DFT results

PET-OMAD-S+D3(BJ) (machine-learned potential) gives PtZnC4N4 [P42/mcm, No. 132] a formation energy per atom of 0.22 eV per atom.
Experiment gives Au3Cu (phase not stated) a formation enthalpy of -16.1 kJ/mol (298 K). HSE06 gives Au3Cu [Cmmm, No. 65] (remark: doubtful: it includes the strain energy of another functional's geometry) a formation energy per atom of -0.02 eV per atom.
PET-MAD-S 1.6 (machine-learned potential) predicts that Cs2SrSnTe4 [I-42m] has a formation energy per atom of -1.15 eV per atom.
PBEsol predicts that TaMoRu3Co3 [P4mm, No. 99] has a formation energy per atom of -0.11 eV per atom.
HSE06 predicts that Rb4HClBr2 [P2/m, No. 10] has a formation energy per atom of -1.51 eV per atom.
r²SCAN predicts that Rh3Al5 [P4mm, No. 99] has a formation energy per atom of -0.55 eV per atom.
MACE-MPA-0 (machine-learned potential) predicts that Rh4NiAu [P4/mmm] has a formation energy per atom of 0.10 eV per atom.
r²SCAN gives ZrSi4C5 [I-4] a formation energy per atom of -0.22 eV per atom.
MS2 gives PbGe6Si [P3m1] a formation energy per atom of 0.17 eV per atom.
r²SCAN+SOC predicts that Cs2LiInCl6 [P-3m1, No. 164] (remark: doubtful: it includes the strain energy of another functional's geometry) has a formation energy per atom of -1.95 eV per atom.
r²SCAN+rVV10 predicts that PtNi2Al3 [P4/mmm, No. 123] has a formation energy per atom of -0.76 eV per atom.
Experimentally, ZrSiO4 (zircon, I41/amd) has a formation enthalpy of -2034.2 kJ/mol (298 K). LDA predicts that ZrSiO4 (zirconium orthosilicate) [F-43m, No. 216] has a formation energy per atom of -3.25 eV per atom.